DFT results

Formula	Space group	System	Theory	Result
TiTaMg2	P4/mmm	-	HSE06	density of states N(E) averaged over approximately EF ± 0.2 eV 0.643 states/eV per atom; spin polarization around the Fermi energy -9.02 %; largest single-site spin moment (m_max) 1.339 μB
Zr2AgAl	I4/mmm	-	PBEsol	density of states N(E) averaged over approximately EF ± 0.2 eV 0.938 states/eV per atom; average electron speed at the Fermi level 4.203 10⁵ m/s; stiffness matrix element C11 144.5 GPa; stiffness matrix element C12 74.65 GPa; stiffness matrix element C13 106.2 GPa; stiffness matrix element C33 159.6 GPa
SnPt6Mg	No. 123	on the lattice of MgPt6Al	r2SCAN	density of states N(E) averaged over approximately EF ± 0.2 eV 0.618 states/eV per atom
ZnPt3CaSr	No. 160	+1.5% uniaxial strain along [1-100]	LDA	density of states N(E) averaged over approximately EF ± 0.2 eV 0.270 states/eV per atom; E(ε) − E(0) 2.345 meV per atom; axial stress under uniaxial loading (tensile positive) 2.690 GPa